intermetallic Ca3Ni3Au2 (space group No. 166) was studied in r2SCAN, where its density equals 7.59 g/cc, its formation energy ΔEcp relative to the most competing phases equals 102 meV per atom, its E_coh equals 3.76 eV atom⁻¹ and its N(EF) equals 0.48 per eV per atom.

In the lab, LaNi (Cmcm) shows a formation enthalpy of -49.6 kJ/mol, or -0.257 eV/atom (CrB type). intermetallic LaNi (space group No. 63) was studied in r2SCAN, where its formation enthalpy equals -0.26 eV atom⁻¹.

a hafnium vanadate(010) slab (space group No. 15) was studied in r2SCAN, where its γ_surf equals 0.37 J/m^2.

Th7BiYBa23S56 (space group No. 8) was studied in HSE06, where its calculated Eg (with SOC) equals 1.91 eV.

AlSc14GdBa16O40 (space group No. 6) was studied in r2SCAN, where its formation enthalpy equals -3.39 eV atom⁻¹.

K2Ba6CuTa3Nb6O30 (space group P2/m) was studied in r2SCAN, where its net spin moment equals 0.00 Bohr magnetons per atom.

the sodium dysprosium selenide NaDySe2 (space group No. 166) was studied in r2SCAN+rVV10, where its cell volume per atom equals 25.0 Å^3/atom.

Within r2SCAN, CuTi36N24 (space group Pmmm) (no spin) is found to have a density of 5.10 g/cc, an E_coh of 6.31 eV atom⁻¹ and a N(EF) of 0.473 per eV per atom.

Within r2SCAN+rVV10, H4S6As4 (space group No. 2) is found to have an elastic shear modulus of 5 GPa and an elastic modulus (E) of 12 GPa.

Ba3In2Sn2Br2 (space group P63/mmc) was studied in PBEsol, where its bulk modulus equals 32 GPa.

Within r2SCAN+rVV10, Zn4Mg2TlLiS8 (space group No. 81) is found to have a formation enthalpy of -1.07 eV atom⁻¹.

WCuCs3SeS4 (space group No. 11) was studied in r2SCAN+rVV10, where its formation enthalpy equals -1.06 eV atom⁻¹.

Within r2SCAN, intermetallic NbRh2Zn (space group No. 225) is found to have a density of 10.32 g/cc, an E_coh of 5.24 eV atom⁻¹ and a N(EF) of 0.719 per eV per atom.

Experiment gives In2S3 (I41/amd) a formation enthalpy of -85 kcal/mol, or -0.737 eV/atom (298 K). Within r2SCAN+rVV10, indium sulphide (space group No. 36) is found to have a formation enthalpy of -0.75 eV atom⁻¹.

Li3LuCl6 (space group C2) was studied in r2SCAN, where its calculated Eg equals 5.91 eV.

In the lab, SnTe (cubic, Fm-3m) shows a formation enthalpy of -61 kJ/mol, or -0.316 eV/atom. Within rev-vdW-DF2, tin monotelluride (space group No. 92) is found to have a formation enthalpy of -0.27 eV atom⁻¹.

tungstic oxide (space group No. 185) was studied in HSE06, where its net spin moment equals 0.00 Bohr magnetons per atom.

BiInTe2 (space group Fd-3m) was studied in r2SCAN, where its density equals 7.15 g/cc, its formation energy ΔEcp relative to the most competing phases equals 61 meV per atom, its E_coh equals 2.59 eV atom⁻¹ and its N(EF) equals 0.01 per eV per atom.

Within r2SCAN, Sr3As2O6 (space group No. 167) is found to have a cell volume per atom of 16.0 Å^3/atom.

the mercury vanadium oxide HgVO3 (space group No. 62) was studied in r2SCAN+U, where its density equals 8.97 g/cc.

Within evGW0, GaBe2PN4 (space group No. 31) is found to have a calculated Eg of 7.04 eV.

The (1-10) surface plane of yttrium vanadium oxide Y5V2O12 (space group No. 2) was studied in r2SCAN+U, where its γ_surf equals 1.25 J/m^2.

Experiment gives Sr3SnO (perovskite type, Pm-3m) a density of 4.78 g/cm³. the strontium tin oxide Sr3SnO (space group No. 166) was studied in r2SCAN+rVV10, where its density equals 4.83 g/cc, its formation energy ΔEcp relative to the most competing phases equals 21 meV per atom and its E_coh equals 4.13 eV atom⁻¹.

Within r2SCAN, the cadmium titanium nitride Cd2Ti4N3 (space group No. 187) is found to have a bulk modulus of 159 GPa.